Crystal, Symmetry, Case, Method, Remark, Result
NaBH₄ (sodium borohydride), #137, magnesium substitutional on sodium, r2SCAN with HSE06 band edges, further charges may be stable, trap level E_t − E_v (+/−) 6.14 eV; trap depth E_c − E_t (+/−) 1.48 eV
MgCdTeSe, R3m, F on Se's site, HSE06 hybrid DFT, -, trap level E_t − E_v (+/−) 1.25 eV; trap depth E_c − E_t (+/−) 0.58 eV
ordered ZnGeAs₀.₅P₁.₅, #5, lithium substitutional on zinc, DD-RSH-CAM, -, trap level E_t − E_v (0/−) 0.02 eV; trap depth E_c − E_t (0/−) 1.77 eV
Y₆SeO₁₂, #148, interstitial yttrium, HSE06 hybrid DFT, -, trap level E_t − E_v (3+/+) 0.91 eV; trap depth E_c − E_t (3+/+) 3.01 eV
delta-germanium disulfide, #142, hydrogen in an interstitial position, r2SCAN+rVV10 with HSE06 band edges, -, trap level E_t − E_v (+/−) 2.28 eV; trap depth E_c − E_t (+/−) 1.08 eV
Cu2HgSiSe2S2, Fmm2, S vacancy, HSE06 hybrid DFT, -, trap level E_t − E_v (2+/0) 0.31 eV; trap depth E_c − E_t (2+/0) 1.01 eV; trap level E_t − E_v (0/−) 1.28 eV; trap depth E_c − E_t (0/−) 0.03 eV
geikielite (MgTiO3), R-3, O vacancy, r2SCAN with HSE06 band edges, further charges may be stable, trap level E_t − E_v (2+/+) 3.61 eV; trap depth E_c − E_t (2+/+) 1.70 eV; trap level E_t − E_v (+/0) 4.10 eV; trap depth E_c − E_t (+/0) 1.21 eV
pyrochlore thulium titanate, -, titanium vacancy, r2SCAN with HSE06 band edges, 4f levels left out, trap level E_t − E_v (+/0) 1.58 eV; trap depth E_c − E_t (+/0) 2.83 eV; trap level E_t − E_v (0/4−) 1.71 eV; trap depth E_c − E_t (0/4−) 2.70 eV